{"formula": "BrCd₂Cl₃", "sg": "Fmm2, No. 42", "xc": "RPBE+D3", "remark": "doubtful: it includes the strain energy of another functional's geometry", "energy of mixing from CdCl2 and CdBr2 in the P-4m2 structure [meV/atom]": 2.563}